Computed values

Formula  Symmetry  System  Functional  ⁹¹Zr quadrupole coupling constant C$_Q$ [MHz]  Integrated spin magnetization in the atom's Voronoi volume [electrons]
monoclinic zirconium dioxide  P2$_1$/c, no. 14  N on the O site complexed with Mg on the Zr site, charge +2, spin 1/2, on the O site with 3 Zr at a mean 2.09 Å, about C1 symmetry, nucleus: Zr with 7 O at 2.05 to 2.29 Å, 3.09 Å from the atom with the most spin  DD-PBE0 on HSE06 geometries  16.6  0.012